## Sr3Bi2Al2O3 (space group R32), elements: metals
DFT-r2SCAN results
remark: another defect is cheaper
lowest formation energy of an AB + BA antisite defect pair: 3.88 eV

## KSc32As28Te8 (space group P-6m2)
r²SCAN+rVV10 results
percentage of total facet area from the dominant form in the equilibrium morphology: 77 %
elongation of the equilibrium crystal shape: 1

## CaMg14CoO16 (space group Pmmm)
r²SCAN+U results
volume per atom: 10 Å³ per atom

## Na2HgSiO4 (space group Pc)
HSEsol results
heat of formation: -1.9 eV per atom